DFT results

| Crystal | System | Functional | Remark | Result |
|---|---|---|---|---|
| amorphous gallium-zinc oxide (1:2 Ga:Zn) | metal with a share of the trapped electrons at an O vacancy (charge 0) | HSE06 on r2SCAN geometries | such values missed their lab check; a learned potential made the glass | mean absolute ⁶⁷Zn quadrupolar coupling constant C_Q over 4 sites where that atom is Zn 20.0 MHz; smallest absolute ⁶⁷Zn NQCC (C_Q) of 4 sites with Zn in that position 9.1 MHz; max abs(C_Q) of ⁶⁷Zn over 4 sites where the atom is Zn 38.3 MHz; 1σ dispersion in the magnitude of C_Q (e²qQ/h) for ⁶⁷Zn over 4 zinc sites 13.7 MHz |
| amorphous indium gallium zinc oxide with an atomic ratio of In:Ga:Zn = 1:3:6 | nearest metal to an H on metal at an O vacancy holding one H (charge -1; with two electrons trapped on metals) | HSE06 on r2SCAN geometries | such values missed their lab check; a learned potential made the glass; some sites may ionize in a larger cell; some sites include a lasting rearrangement of the glass; most sites are probably less stable than at charge +1 | mean absolute ⁶⁷Zn quadrupolar coupling constant C_Q over 4 sites where that atom is Zn 17.3 MHz; smallest absolute ⁶⁷Zn NQCC (C_Q) of 4 sites with Zn in that position 14.1 MHz; max abs(C_Q) of ⁶⁷Zn over 4 sites where the atom is Zn 19.0 MHz; 1σ dispersion in the magnitude of C_Q (e²qQ/h) for ⁶⁷Zn over 4 zinc sites 2.2 MHz |
| amorphous gallium-zinc oxide (1:5 Ga:Zn) | metal with a share of the trapped electrons at an O vacancy holding one H (charge -1; with two electrons trapped on metals) | HSE06 on r2SCAN geometries | such values missed their lab check; a learned potential made the glass; some sites may ionize in a larger cell; most sites are probably less stable than at charge +1 | mean absolute ⁶⁷Zn quadrupolar coupling constant C_Q over 9 sites where that atom is Zn 26.4 MHz; smallest absolute ⁶⁷Zn NQCC (C_Q) of 9 sites with Zn in that position 10.1 MHz; max abs(C_Q) of ⁶⁷Zn over 9 sites where the atom is Zn 47.9 MHz; 1σ dispersion in the magnitude of C_Q (e²qQ/h) for ⁶⁷Zn over 9 zinc sites 13.8 MHz |
| amorphous InGaZnO4 | metal with a share of the trapped electrons at an O vacancy holding one H (charge -1; with two electrons trapped on metals) | HSE06 on r2SCAN geometries | such values missed their lab check; a learned potential made the glass; some sites may ionize in a larger cell; some sites include a lasting rearrangement of the glass; most sites are probably less stable than at charge +1 | size of the quadrupole coupling C_Q of ⁶⁷Zn (mean over the 3 sites where it's bonded to 4 O) 12.0 MHz |